{"formula": "rocksalt hafnium nitride", "case": "neutral V_Hf, 54-atom cell, Hf-rich", "xc": "r2SCAN+rVV10", "remark": "doubtful: it includes the strain energy of another functional's geometry", "ΔE_f [eV]": 1.71}
{"formula": "hexagonal TiSiC2 (11-20)", "sg": "P6_3mc", "case": "4.8 Å film", "xc": "PBEsol", "calculated E_g [eV]": 0.17}
{"formula": "Nb2RuPt", "sg": "P4/mmm", "case": "neutral Nb-on-Pt antisite, 32-atom cell, from the pure elements", "xc": "PBEsol", "ΔE_f [eV]": 1.33}
{"formula": "AlB2-type hafnium diboride", "case": "neutral H_i, 24-atom cell", "xc": "PBEsol", "D(E) averaged from about 0.4 eV below to about 0.4 eV above E_F [states/eV per atom]": 0.125}
{"formula": "trigonal Ga6P2NAs3", "sg": "P31m", "xc": "PET-OMat-S (machine-learned potential)", "compression modulus [GPa]": 74}
{"formula": "monoclinic ordered SnS0.5Se1.5", "sg": "P2_1/m", "xc": "PET-OMat-S+D3(BJ) (machine-learned potential)", "remark": "without LO-TO splitting", "maximum zone-center phonon frequency (no LO-TO splitting) [1/cm]": 287}
{"formula": "B2O3", "sg": "R-3c", "case": "sheet, 1 layer", "xc": "LDA", "electron affinity [eV]": 2.27}
{"formula": "hexagonal YNiAl (10-10)", "sg": "P-62m", "case": "6.0 Å film", "xc": "PBE", "surface formation energy [J/m²]": 1.44}